We ran DFT (r2SCAN) on NiRhAs (P4/nmm, No. 129) (at the r2SCAN equilibrium geometry) and found that its ρλ along the a axis at constant λ is 26.0 ×10⁻¹⁶ Ω m², its resistivity–mean free path product for transport along c, constant-λ approximation is 38.6 ×10⁻¹⁶ Ω m² and its ρλ product (constant mean free path, from the direction-averaged conductivity) is 29.2 ×10⁻¹⁶ Ω m².

We ran r2SCAN+rVV10 on vacancy-compensated Y-doped Pca2₁ ZrO2, Y on 6.25% of cation sites and vacancies on 1.56% of O sites ((111) layer under equibiaxial strain of +2%, one Zr30Y2O63 special quasi-random cell, domain-wall-free polarization reversal through the tetragonal phase) (remark: this method missed its lab check; the tetragonal structure is distorted; real films switch at far lower fields) and found that its theoretical intrinsic coercivity from the steepest slope of the polarization-reversal path, forward is 6.5 MV/cm and its Ec,int from the path's maximum slope, backward direction is 4.0 MV/cm.

When perovskite BaTiO3 with 2 Nb for Ti and 1 Ba vacancy in 8 formula units (lowest arrangement found, stress-free, space group Cm, pseudocubic axes a ≤ b ≤ c) is calculated with DFT-LDA (remark: the same calculation in r2SCAN+rVV10 missed its lab check; the cell is polar, so this may be a frozen ferroelectric's response), the soft phonon frequency for polarization along a is 80 cm-1, the soft-mode frequency along the b axis is 80 cm-1, the wavenumber of the soft transverse optical phonon polarised along c is 121 cm-1, the soft-mode fraction of the ionic dielectric constant along a is 0.25, the soft-mode fraction of the ionic dielectric constant along b is 0.25 and the soft-mode fraction of the ionic dielectric constant along c is 0.40.

When a Cu–vacancy defect pair (Cu(Co)–Va(Co)) in fluorite-type cobalt disilicide (in the lowest-energy configuration along its migration path) is calculated with DFT (PBEsol) (remark: a rival form or path lies close; not checked against measurements), the lowest principal value of the force dipole tensor (positive when it dilates the crystal) is -2.6 eV, the middle principal value of the elastic dipole tensor Pij (positive = expands the crystal) is -1.4 eV and the largest principal value of the elastic dipole tensor (positive for lattice expansion) is -1.0 eV.

When the reaction RuCl2(CO)2* → RuCl(CO)2* + Cl* on Ru/Si-terminated CsCl-type RuSi(110) is calculated with optB88-vdW//rev-vdW-DF2 (remark: this method puts whole depositions too far uphill), the surface reaction energy ΔE, each adsorbate in its own cell is 0.22 eV.

When vacancy-compensated Al-doped Pca2₁ ZrO2, Al on 6.25% of cation sites and vacancies on 1.56% of O sites (film orientation (001), biaxial strain +2%, one Zr30Al2O63 SQS, switching path: uniform, via Pbcm, oxygen through the cation planes) is calculated with DFT-LDA (remark: not checked against measurements; the polar phase is strongly distorted), the ferroelectric switching barrier is 143.5 meV per formula unit, the end-point energy difference of the switching path (final minus initial) at fixed dopant arrangement is 14.8 meV per formula unit and the switched charge density along c divided by two (Ps) is 77.8 μC/cm².

When a Zn atom (bonded to 4 O at 1.85 to 2.08 Å) in a-InGaZnO4 model prepared by cooling at 3 K/ps (undefected host, quenched structure no. 5) is calculated with LAK on r2SCAN geometries (remark: such values missed their lab check; a learned potential made the glass), the ⁶⁷Zn NMR quadrupolar coupling parameter C_Q is -27.6 MHz.

When the reaction [C2H3O2]* + Ru(EtCp)2 → EtCp* + [C2H3O2]Ru(EtCp)* (Ru(EtCp)2 = bis(ethylcyclopentadienyl)ruthenium) at a full inhibitor layer of acetic acid (bound by AcOH + OH* → C2H3O2* + H2O; 5.4 per nm²), less one molecule per cell, on amorphous Al2O3 film surface with an areal OH density of 7.2/nm² (supercell area of 1.11 nm²) is calculated with optB88-vdW//r2SCAN+rVV10 (remark: not checked against measurements; from a constrained structure, not a true saddle; one patch of a glass that a learned potential made; the reference layer relaxed to a lower form; the slab has a lower form), the transition-state energy relative to the separated reactants is 3.09 eV and the activation barrier relative to the adsorbed state is 4.25 eV.